When a neutral C vacancy in V2CS2 (space group P-3m1) (35-atom cell) is calculated with r²SCAN+D3(BJ), the density of states N(E) averaged over approximately EF ± 0.4 eV is 0.456 states/eV per atom.